According to r2SCAN, Fe₃MnSi₄ (space group Im3̄m) has a formation energy from the elements of -0.25 eV atom⁻¹.

According to r2SCAN, Fe₇Mn₂Si₃ (space group P3̄m1) has a formation energy from the elements of -0.17 eV atom⁻¹.

According to r²SCAN+rVV10, B₃O₆Sb (space group P6₃) has a formation energy from the elements of -2.20 eV atom⁻¹.

According to HSE06, C₃La₈N₁₂ (space group P3̄1m) has a formation energy from the elements of -1.08 eV atom⁻¹.

At the r2SCAN level, Al₂CoSiTi₂ (space group Cmcm) shows a formation energy from the elements of -0.55 eV atom⁻¹.

According to r2SCAN, TlPb3Te4 (space group Pm-3m) has a formation energy from the elements of -0.42 eV atom⁻¹.

According to r2SCAN, orthorhombic-I zirconium dioxide (space group Pbca) has a formation energy from the elements of -3.73 eV atom⁻¹. Experimentally, ZrO2 (phase not stated) has a formation enthalpy of -260 kcal/mol.

At the r²SCAN+rVV10 level, O₁₁S₂V₂ (space group R32) shows a formation energy from the elements of -1.83 eV atom⁻¹.

According to r2SCAN, AlCuSTe (space group Pmc2₁) has a formation energy from the elements of -0.61 eV atom⁻¹.

At the r²SCAN+rVV10 level, SiBrCl (space group Cmcm) shows a formation energy from the elements of -0.91 eV atom⁻¹.

At the r2SCAN level, BSb₆Ti₁₀ (space group P3̄1m) shows a formation energy from the elements of -0.63 eV atom⁻¹.

At the r2SCAN level, Y2GeSi (space group P21/m) shows a formation energy from the elements of -0.93 eV atom⁻¹.

According to r²SCAN+rVV10, As₆Pt₉Si₂ (space group Fm3̄m) has a formation energy from the elements of -0.35 eV atom⁻¹.

At the r2SCAN level, BCoFe (space group Ima2) shows a formation energy from the elements of -0.23 eV atom⁻¹.

At the r2SCAN level, W3Pt2C2 (space group P63/mmc) shows a formation energy from the elements of -0.18 eV atom⁻¹.

At the r2SCAN level, Cd₂S₂Se₃Zn₃ (space group P2₁) shows a formation energy from the elements of -0.84 eV atom⁻¹.

At the r2SCAN level, AgLa₆Sb₅ (space group C2/m) shows a formation energy from the elements of -1.28 eV atom⁻¹.

According to r2SCAN, CsN₃₆Si₁₈Ti₂W₇ (space group P6̄m2) has a formation energy from the elements of -1.14 eV atom⁻¹.

According to r2SCAN, BaO₄Sn₃ (space group P6̄2c) has a formation energy from the elements of -1.86 eV atom⁻¹.

According to r2SCAN, Ga₁₁K₃₁Te₁₂ (space group P3) has a formation energy from the elements of -0.85 eV atom⁻¹.

At the r²SCAN+rVV10 level, In₂Se₅ (space group P2₁/m) shows a formation energy from the elements of -0.43 eV atom⁻¹.

According to r²SCAN+rVV10, CoSe₂Ta₄ (space group I4/mmm) has a formation energy from the elements of -0.34 eV atom⁻¹.

At the r2SCAN level, GdO₄RbTi (space group P4̄2₁m) shows a formation energy from the elements of -3.22 eV atom⁻¹.

According to r²SCAN+rVV10, Ag₂S₃Si (space group C2/m) has a formation energy from the elements of -0.41 eV atom⁻¹.

At the r²SCAN+rVV10 level, Ag₂S₃Ti (space group P3) shows a formation energy from the elements of -0.77 eV atom⁻¹.

According to PBEsol, Ag2Cd2AlV3O12 (space group Cc) has a formation energy from the elements of -1.89 eV atom⁻¹.

At the r²SCAN+rVV10 level, In2GaAlP4 (space group Pc) shows a formation energy from the elements of -0.48 eV atom⁻¹.

At the r2SCAN level, La5Pd3 (space group I4/mcm) shows a formation energy from the elements of -0.57 eV atom⁻¹.

According to r2SCAN, Ga₂O₁₂PbSr₃Ta₂ (space group R3̄) has a formation energy from the elements of -2.82 eV atom⁻¹.

According to r2SCAN, Na14Cd3Sb4O20 (space group P1) has a formation energy from the elements of -1.72 eV atom⁻¹.

According to SCAN, SnMoO4 (space group I41md) has a formation energy from the elements of -1.91 eV atom⁻¹.

According to r²SCAN+rVV10, Cl₁₃KNb₃Y (space group P3) has a formation energy from the elements of -1.96 eV atom⁻¹.